Crystal & Symmetry & System & Method & Seebeck coefficient with 10²¹ electrons per cm³ at 600 K from the bands alone [μV/K] & Conductivity mass with 10²¹ electrons per cm³ at 600 K [mₑ] & Complexity factor with 10²¹ electrons per cm³ at 600 K & Peak power factor with electrons at 600 K for 10 fs [μW/(cm K²)] & Peak power factor with electrons at 600 K for 10 fs along the best axis [μW/(cm K²)] & Ratio of the best axis's peak power factor with electrons at 600 K to the worst axis's at that doping \\
\hline
CsScSe2 & R-3m & temperature: 600, bands: hse06, doping: 21 & Boltzmann transport at a constant relaxation time (r2SCAN's bands fitted to HSE06's, with spin-orbit coupling) & -81 & 0.64 & 3.2 & 32.5 & 38.0 & 1.8 \\
CaTe2 & Pa-3 & temperature: 600, bands: hse06, doping: 21 & Boltzmann transport at a constant relaxation time (r2SCAN's bands fitted to HSE06's, with spin-orbit coupling) & -203 & 5.50 & 0.8 & 21.0 & 21.0 & 1.0 \\
Cd2Ni3O8 & C2/m & temperature: 600, bands: hse06, doping: 21 & Boltzmann transport at a constant relaxation time (r2SCAN's bands fitted to HSE06's, with spin-orbit coupling) & -172 & 2.13 & 2.3 & 39.2 & 48.7 & 1.7 \\
Li3Hf3Ta2Co5Ge5 & C2 & temperature: 600, bands: hse06, doping: 21 & Boltzmann transport at a constant relaxation time (r2SCAN's bands fitted to HSE06's, with spin-orbit coupling) & -138 & 2.08 & 1.5 & 26.0 & 39.5 & 2.3 \\